At the r2SCAN level, cubic Mg3Ga8Al2Sn3P16 [P23, #195] shows a volumetric mass density of 3.63 g/cc, a formation energy with respect to competing phases of 20 meV per atom and a cohesive energy (E_coh) of 3.58 eV atom⁻¹. According to r2SCAN, orthorhombic LiBiO3 (lithium bismuthate) [Pnna, #52] has a volumetric mass density of 7.18 g/cc, a formation energy with respect to competing phases of 12 meV per atom and a cohesive energy (E_coh) of 3.81 eV atom⁻¹. At the r2SCAN level, SrPa2O6 [Immm] shows a volumetric mass density of 8.78 g/cc and a cohesive energy (E_coh) of 7.34 eV atom⁻¹. At the r2SCAN level, tetragonal Ti2CuAl5 [P4/mmm, #123] shows a volumetric mass density of 4.08 g/cc, a formation energy with respect to competing phases of -15 meV per atom, a cohesive energy (E_coh) of 4.34 eV atom⁻¹ and a Fermi-level density of states of 0.33 per eV per atom. According to r2SCAN, hexagonal LaNi2Al3 [P6/mmm, #191] has a volumetric mass density of 5.55 g/cc, a formation energy with respect to competing phases of 61 meV per atom, a cohesive energy (E_coh) of 4.60 eV atom⁻¹ and a Fermi-level density of states of 0.60 per eV per atom. According to r2SCAN, rhombohedral Lu16Ti15TeO56 [R-3m, #166] has a volumetric mass density of 7.45 g/cc, a formation energy with respect to competing phases of 38 meV per atom and a cohesive energy (E_coh) of 6.92 eV atom⁻¹. According to r2SCAN, monoclinic Ba3Tl2P4 [C2/c, #15] has a volumetric mass density of 5.60 g/cc, a formation energy with respect to competing phases of 118 meV per atom and a cohesive energy (E_coh) of 3.44 eV atom⁻¹. According to r2SCAN+rVV10, monoclinic Li8Cd4InSn2SbTe16 [Pm, #6] has a volumetric mass density of 4.81 g/cc, a formation energy with respect to competing phases of 41 meV per atom and a cohesive energy (E_coh) of 2.82 eV atom⁻¹. According to r2SCAN+rVV10, NaCl-type lanthanum monotelluride has a volumetric mass density of 6.56 g/cc, a formation energy with respect to competing phases of -109 meV per atom, a cohesive energy (E_coh) of 5.21 eV atom⁻¹ and a Fermi-level density of states of 0.69 per eV per atom. In experiments on it, the density is 6.68 g/cm³ (cubic, theoretical density). According to r2SCAN+rVV10, BaHfTe2 [P63/mmc] has a volumetric mass density of 7.74 g/cc, a formation energy with respect to competing phases of 316 meV per atom, a cohesive energy (E_coh) of 4.63 eV atom⁻¹ and a Fermi-level density of states of 0.72 per eV per atom. According to r2SCAN+rVV10, SnGeO2F4 [P21/c] has a volumetric mass density of 5.63 g/cc, a formation energy with respect to competing phases of 67 meV per atom and a cohesive energy (E_coh) of 4.37 eV atom⁻¹. According to r2SCAN, rhombohedral LiZr2O2 [R-3m, #166] has a volumetric mass density of 5.41 g/cc, a formation energy with respect to competing phases of 152 meV per atom, a cohesive energy (E_coh) of 5.96 eV atom⁻¹ and a Fermi-level density of states of 0.52 per eV per atom. At the r2SCAN+rVV10 level, monoclinic BiAlS3 [C2/m, #12] shows a volumetric mass density of 4.52 g/cc, a formation energy with respect to competing phases of 63 meV per atom and a cohesive energy (E_coh) of 3.88 eV atom⁻¹. At the r2SCAN level, monoclinic ReIrSi2 [P21, #4] shows a volumetric mass density of 13.17 g/cc, a formation energy with respect to competing phases of 105 meV per atom, a cohesive energy (E_coh) of 6.43 eV atom⁻¹ and a Fermi-level density of states of 0.09 per eV per atom. At the r2SCAN level, CsDyCdSe3 [Cmcm] shows a volumetric mass density of 5.58 g/cc and a formation energy with respect to competing phases of -7 meV per atom. In the lab, it shows a density of 5.755 g/cm³ (orthorhombic, 153 K, X-ray density). According to r2SCAN, trigonal ZrCu2As2 [P-3m1, #164] has a volumetric mass density of 7.14 g/cc, a formation energy with respect to competing phases of -2 meV per atom, a cohesive energy (E_coh) of 4.42 eV atom⁻¹ and a Fermi-level density of states of 0.12 per eV per atom. At the r2SCAN+rVV10 level, AgGaP2S6 [Pbca] shows a volumetric mass density of 3.18 g/cc, a formation energy with respect to competing phases of -8 meV per atom and a cohesive energy (E_coh) of 3.59 eV atom⁻¹. At the r2SCAN level, tetragonal MgBe3O4 [I-42m, #121] shows a volumetric mass density of 3.02 g/cc, a formation energy with respect to competing phases of 134 meV per atom and a cohesive energy (E_coh) of 5.90 eV atom⁻¹. According to optB86b-vdW, tetragonal Li6CaTe4 [P42/nmc, #137] has a volumetric mass density of 3.32 g/cc and a formation energy with respect to competing phases of 84 meV per atom. At the r2SCAN level, tetragonal Fe2PtGe [P4/mmm, #123] shows a volumetric mass density of 11.58 g/cc, a cohesive energy (E_coh) of 4.89 eV atom⁻¹ and a Fermi-level density of states of 0.587 per eV per atom. At the HSEsol level, triclinic Zn16Ge15BiSb31Se [P1, #1] shows a volumetric mass density of 5.77 g/cc. At the r2SCAN level, RhBi2 [P21/c] shows a volumetric mass density of 11.63 g/cc, a formation energy with respect to competing phases of -39 meV per atom, a cohesive energy (E_coh) of 3.56 eV atom⁻¹ and a Fermi-level density of states of 0.17 per eV per atom. Measurements on it find a density of 12.06 g/cm³ (α, powder, 293 K, annealed at 250 C, immersion in CCl4). According to r2SCAN, Zr5Pd4CuSn5 [Imm2] has a volumetric mass density of 8.06 g/cc, a formation energy with respect to competing phases of 23 meV per atom, a cohesive energy (E_coh) of 5.09 eV atom⁻¹ and a Fermi-level density of states of 0.18 per eV per atom. According to r2SCAN+rVV10, monoclinic TlSbSi2Se6 [C2/c, #15] has a volumetric mass density of 4.60 g/cc, a formation energy with respect to competing phases of 69 meV per atom and a cohesive energy (E_coh) of 3.49 eV atom⁻¹. According to r2SCAN+D4, trigonal Sb9Te [P-3m1, #164] has a volumetric mass density of 6.52 g/cc, a formation energy with respect to competing phases of 4 meV per atom and a Fermi-level density of states of 0.05 per eV per atom. According to r2SCAN+rVV10, rhombohedral AgCSO3F3 (silver trifluoromethanesulfonate) [R-3, #148] has a volumetric mass density of 3.43 g/cc, a formation energy with respect to competing phases of 127 meV per atom and a cohesive energy (E_coh) of 4.15 eV atom⁻¹. At the r2SCAN level, orthorhombic GdScS3 [Pnma, #62] shows a volumetric mass density of 4.76 g/cc, a formation energy with respect to competing phases of 42 meV per atom and a cohesive energy (E_coh) of 5.63 eV atom⁻¹. According to PBEsol, KSbS2 [P21/c] has a volumetric mass density of 3.21 g/cc and a formation energy with respect to competing phases of 34 meV per atom. Measurements on KSbS2 (C2/c) find a density of 3.19 g/cm³ (direct density measurement). At the r2SCAN level, Pd3Pt3SiSb2 [P-62m] shows a volumetric mass density of 12.95 g/cc, a cohesive energy (E_coh) of 4.83 eV atom⁻¹ and a Fermi-level density of states of 0.456 per eV per atom. At the r2SCAN level, hexagonal ScVC2 [P63/mmc, #194] shows a volumetric mass density of 4.70 g/cc, a formation energy with respect to competing phases of -26 meV per atom, a cohesive energy (E_coh) of 6.62 eV atom⁻¹ and a Fermi-level density of states of 0.32 per eV per atom. At the r2SCAN level, trigonal Co2CuTe [P-3m1, #164] shows a volumetric mass density of 7.36 g/cc, a formation energy with respect to competing phases of 128 meV per atom, a cohesive energy (E_coh) of 3.85 eV atom⁻¹ and a Fermi-level density of states of 0.61 per eV per atom. According to r2SCAN+U+rVV10, orthorhombic VO[BO2F(OH)] [P212121, #19] has a volumetric mass density of 3.23 g/cc.